compound & case & theory & remark & initial-state In 1s binding-energy shift (relative to its element's mean in the defect-free film) [eV] & initial-state In 1s binding-energy shift (relative to the same atom without the defect) [eV] \\
\hline
low-density amorphous InGaZnO4 (5.24 g/cm³) & In atom (bonded to 5 O; 3.85 Å from the defect) at an O vacancy holding one H (charge +1; as H on metal; the missing O was bonded to 1 Ga and 2 Zn; nearest metals Ga at 1.6 Å, Zn at 2.0 Å, Zn at 2.1 Å, Zn at 3.4 Å and Ga at 3.6 Å) & r²SCAN & not checked against measurements; a learned potential made the glass; without the cell's charged background, about 0.2 eV higher per unit of positive charge; with the core hole its sign may differ & -0.26 & 0.08 \\